DFT results

crystal, space group, case, functional, remark, highest Γ-point phonon frequency [cm⁻¹]
CrSbF6, R-3, +4.5% shear strain between [1-100] and [0001], DFT (PBEsol), without LO-TO splitting, 556
Ca₂CsP₂Rb, "P4mm, #99", -, DFT (PBEsol), without LO-TO splitting, 246